When the gas-phase ion-pair formation e⁻ + FeCp → Fe⁺ + Cp⁻ + e⁻ is calculated with ωB97M-V//ωB97X-D3(BJ) (remark: not checked against measurements; a ground state's spin is unsure), the minimum energy thermochemically required for the reaction at 0 K is 8.63 eV.
When the gas-phase electron-impact dissociative ionization RuCl(OH) + e⁻ → Cl⁺ + Ru(OH) + 2e⁻ is calculated with B2GP-PLYP-D3(BJ)//ωB97X-D3(BJ) (remark: not checked against measurements), the minimum energy thermochemically required for the reaction at 0 K is 17.07 eV.
We ran PBE0-D3(BJ)//ωB97X-D3(BJ) on dissociative electron capture by gaseous SiCl(OH) to give Si(OH) + Cl⁻ (remark: not checked against measurements) and found that its minimum energy thermochemically required for the reaction at 0 K is 1.07 eV.
When the dissociative (e, 2e) ionisation of an isolated Mg(allyl) molecule into allyl⁺ and atomic magnesium is calculated with r2SCAN-D4//ωB97X-D3(BJ) (remark: not checked against measurements), the minimum energy thermochemically required for the reaction at 0 K is 9.07 eV.
We ran PBE0-D3(BJ)//ωB97X-D3(BJ) on the gas-phase ion-pair formation e⁻ + Ni(CO)3(PF3) → Ni(CO)2(PF3)⁻ + CO⁺ + e⁻ (remark: not checked against measurements) and found that its minimum energy thermochemically required for the reaction at 0 K is 13.84 eV.
When the gas-phase dissociative electron attachment e⁻ + MoCp2Me → MoCpMe⁻ + Cp is calculated with B2GP-PLYP-D3(BJ)//ωB97X-D3(BJ) (remark: not checked against measurements), the minimum energy thermochemically required for the reaction at 0 K is 3.80 eV.
We ran r2SCAN-D4//ωB97X-D3(BJ) on the gas-phase dissociative electron attachment e⁻ + SnH(NMe2) → SnH⁻ + NMe2 (remark: not checked against measurements) and found that its minimum energy thermochemically required for the reaction at 0 K is 1.23 eV.
We ran B2GP-PLYP-D3(BJ)//ωB97X-D3(BJ) on the gas-phase ion-pair formation e⁻ + HfMe(OMe) → HfMe⁺ + OCH3⁻ + e⁻ (remark: not checked against measurements) and found that its minimum energy thermochemically required for the reaction at 0 K is 10.16 eV.
When the gas-phase ion-pair formation e⁻ + MgH(NEtMe) → MgH⁻ + NEtMe⁺ (rearranged) + e⁻ is calculated with CCSD(T)//ωB97X-D3(BJ) (remark: not checked against measurements), the minimum energy thermochemically required for the reaction at 0 K is 7.44 eV.
We ran CCSD(T)//ωB97X-D3(BJ) on the gas-phase dissociative ionization e⁻ + Mg(SiH3)2 → Mg(SiH3)⁺ + SiH3 + 2 e⁻ (remark: not checked against measurements) and found that its minimum energy thermochemically required for the reaction at 0 K is 8.99 eV.
When the gas-phase dissociative electron attachment e⁻ + Ni(EtCp)H → Ni(EtCp)⁻ + H is calculated with r2SCAN-D4//ωB97X-D3(BJ) (remark: not checked against measurements; a ground state's spin is unsure), the minimum energy thermochemically required for the reaction at 0 K is 2.33 eV.
When the gas-phase dissociative electron attachment e⁻ + InMe2(SiCl3) → InMe2⁻ + SiCl3 is calculated with r2SCAN-D4//ωB97X-D3(BJ) (remark: not checked against measurements), the minimum energy thermochemically required for the reaction at 0 K is 1.39 eV.
When the gas-phase dissociative electron attachment e⁻ + Zr(OEt)4 → Zr(OEt)3⁻ + OEt is calculated with r2SCAN-D4//ωB97X-D3(BJ) (remark: not checked against measurements; a structure keeps a stray imaginary mode), the minimum energy thermochemically required for the reaction at 0 K is 4.40 eV.
We ran B2GP-PLYP-D3(BJ)//ωB97X-D3(BJ) on the gas-phase electron-impact dissociative ionization RuF3 + e⁻ → F⁺ + RuF2 + 2e⁻ (remark: not checked against measurements) and found that its minimum energy thermochemically required for the reaction at 0 K is 20.48 eV.
We ran ωB97M-V//ωB97X-D3(BJ) on the gas-phase dissociative electron attachment e⁻ + AlMe3(PMe3) → AlMe3⁻ + PMe3 (remark: not checked against measurements) and found that its minimum energy thermochemically required for the reaction at 0 K is 1.06 eV.
When the gas-phase dissociative electron attachment e⁻ + Si(iBu)Cl3 → Si(iBu)Cl2⁻ + Cl is calculated with r2SCAN-D4//ωB97X-D3(BJ) (remark: not checked against measurements), the minimum energy thermochemically required for the reaction at 0 K is 2.64 eV.
We ran ωB97M-V//ωB97X-D3(BJ) on the reaction CH2SH(g) + e⁻ → H2CS⁺(g) + H(g) + 2e⁻ (parent molecule: sulfanylmethyl radical) (remark: not checked against measurements) and found that its minimum energy thermochemically required for the reaction at 0 K is 11.14 eV.
We ran CCSD(T)//ωB97X-D3(BJ) on dissociative electron attachment to gas-phase TiH2F yielding TiH2⁻ + F (remark: not checked against measurements; a ground state's spin is unsure) and found that its minimum energy thermochemically required for the reaction at 0 K is 5.90 eV.
We ran B2GP-PLYP-D3(BJ)//ωB97X-D3(BJ) on the gas-phase dissociative ionization e⁻ + RuF3(NH2) → RuF2(NH2)⁺ + F + 2 e⁻ (remark: not checked against measurements; a ground state's spin is unsure; spin-contaminated) and found that its minimum energy thermochemically required for the reaction at 0 K is 12.50 eV.
When the gas-phase dissociative electron attachment e⁻ + AsFCl2 → AsCl2⁻ + F is calculated with PBE0-D3(BJ)//ωB97X-D3(BJ) (remark: not checked against measurements; a ground state's spin is unsure), the minimum energy thermochemically required for the reaction at 0 K is 2.73 eV.
We ran CCSD(T)//ωB97X-D3(BJ) on dissociative electron capture by gaseous CoOF to give CoO + F⁻ (remark: not checked against measurements; some of this molecule's thresholds have a large triples correction) and found that its minimum energy thermochemically required for the reaction at 0 K is 1.73 eV.
When the gas-phase dissociative electron attachment e⁻ + BHMeCl → BHCl + CH3⁻ is calculated with PBE0-D3(BJ)//ωB97X-D3(BJ) (remark: not checked against measurements), the minimum energy thermochemically required for the reaction at 0 K is 4.49 eV.
When the gas-phase dissociative ionization e⁻ + MoCl4(OMe) → MoCl3(OMe)⁺ + Cl + 2 e⁻ is calculated with ωB97M-V//ωB97X-D3(BJ) (remark: not checked against measurements), the minimum energy thermochemically required for the reaction at 0 K is 10.44 eV.
We ran B2GP-PLYP-D3(BJ)//ωB97X-D3(BJ) on the gas-phase dissociative electron attachment e⁻ + RhCp(CO)(PH3) → RhCp(PH3)⁻ + CO (remark: not checked against measurements) and found that its minimum energy thermochemically required for the reaction at 0 K is 1.68 eV.
We ran B2GP-PLYP-D3(BJ)//ωB97X-D3(BJ) on the gas-phase dissociative electron attachment e⁻ + HfCp(OH)3 → HfCp(OH)2 + OH⁻ (remark: not checked against measurements) and found that its minimum energy thermochemically required for the reaction at 0 K is 3.64 eV.
We ran PBE0-D3(BJ)//ωB97X-D3(BJ) on the ion-pair dissociation channel e⁻ + ClO3F → ClO2F⁺ + O⁻ + e⁻ (gas phase, cation as loosely bound fragments) (remark: not checked against measurements) and found that its minimum energy thermochemically required for the reaction at 0 K is 13.46 eV.
We ran CCSD(T)//ωB97X-D3(BJ) on the dipolar dissociation (DD) channel e⁻ + CF3CH2CF3 → F⁻ + [CF3CH2CF2]⁺ + e⁻ (gas phase) (parent molecule: 1,1,1,3,3,3-hexafluoropropane) (remark: not checked against measurements) and found that its minimum energy thermochemically required for the reaction at 0 K is 10.32 eV.
We ran r2SCAN-D4//ωB97X-D3(BJ) on the gas-phase dissociative electron attachment e⁻ + AlH(OMe)2 → Al(OMe)2⁻ + H (remark: not checked against measurements) and found that its minimum energy thermochemically required for the reaction at 0 K is 2.15 eV.
When the gas-phase dissociative ionization e⁻ + W(CO)4(PF3) → W(CO)4⁺ + PF3 + 2 e⁻ is calculated with PBE0-D3(BJ)//ωB97X-D3(BJ) (remark: not checked against measurements), the minimum energy thermochemically required for the reaction at 0 K is 10.06 eV.
We ran B2GP-PLYP-D3(BJ)//ωB97X-D3(BJ) on the gas-phase ion-pair formation e⁻ + SiMe2(iBu) → SiMe2⁻ + iBu⁺ (rearranged) + e⁻ (remark: not checked against measurements) and found that its minimum energy thermochemically required for the reaction at 0 K is 8.64 eV.
When the gas-phase electron-impact dissociative ionization CF3CF2CH3 + e⁻ → CF3⁺ + CH3CF2 + 2e⁻ (parent molecule: 1,1,1,2,2-pentafluoropropane) is calculated with ωB97M-V//ωB97X-D3(BJ), the minimum energy thermochemically required for the reaction at 0 K is 13.08 eV.
We ran CCSD(T)//ωB97X-D3(BJ) on the gas-phase ion-pair formation e⁻ + TeH(tBu) → Te(tBu)⁺ + H⁻ + e⁻ (remark: not checked against measurements) and found that its minimum energy thermochemically required for the reaction at 0 K is 9.98 eV.